Calculated properties

1. hydroxylated monoclinic HfO2(001), with 7.6 bridging OH per nm², then modified (OH replaced by Br: 3.8 per nm²), recoil ejection of HfBr from the surface, outward-normal kick to the whole HfBr group incl. shared ligands, 5 Hf-O and 1 Br-Hf bonds to the surface, Hf 2.60 Å below the highest atom, 1.06 nm² cell, 0 K, one trajectory, 11.91 eV recoil, departing fragment = kicked atoms plus ligands that stayed on them, minus any that broke away: r2SCAN molecular dynamics (remark: may be off, as the trajectory didn't conserve energy well) sphere-integrated spin magnetization of the escaping fragment at 17.8 fs 0.00 μ_B, sphere-integrated spin magnetization of the escaping fragment at 37.3 fs 0.00 μ_B, sphere-integrated spin magnetization of the escaping fragment at 61.3 fs 0.00 μ_B, sphere-integrated spin magnetization of the escaping fragment at 91.3 fs 0.00 μ_B, sphere-integrated spin magnetization of the escaping fragment at 130.3 fs 0.00 μ_B, sphere-integrated spin magnetization of the escaping fragment at 187.3 fs 0.00 μ_B
2. amorphous InGaZnO_x (In/Ga/Zn molar ratio 3/1/2), O atom (neighbours Zn at 1.95 Å (which has 4 O), In at 2.13 Å (5 O), In at 2.16 Å (5 O), In at 2.17 Å (6 O); 2.59 Å from the defect) at an O vacancy (charge 0; the missing O was bonded to 4 In; nearest metals In at 2.0 Å, In at 2.1 Å, In at 2.2 Å, In at 2.6 Å and Ga at 3.5 Å), 1 eV broadening, energies calibrated against the measured ZnO peak: r2SCAN with a full core hole (remark: such values missed their lab check; a learned potential made the glass; includes a lasting rearrangement of the glass) oxygen K-edge XAS onset (0.25 Mb cross-section threshold) 531.43 eV, E_centroid (O K-edge XAS, 528–548 eV) 538.64 eV, position of the 1st of 3 absorption peaks at the O K edge 533.1 eV, energy of the 2nd of 3 peaks in the O K-edge XANES 535.7 eV, energy of the 3rd of 3 absorption maxima at the oxygen K edge 538.3 eV
3. reaction Hf(N(CH3)2)3(NH2)* → Hf(N(CH3)2)3(NH)* + H* on Hf/N-terminated HfN(100): r2SCAN+rVV10//rev-vdW-DF2 (remark: this method puts whole depositions too far uphill) ΔE of reaction with adsorbates at infinite separation -0.64 eV
4. Mn substituted for Co in the [11̄0]-tilt Σ9 (221) symmetric grain boundary of fluorite CoSi₂, solute coverage of one atom per 1.27 nm²: PBEsol (remark: not checked against measurements; a lower, rearranged form isn't counted; the fracture surfaces are metastable) Δ(2γ_int) per solute atom in the Rice-Wang model, solute in the as-cleaved position (negative = embrittling) 0.56 eV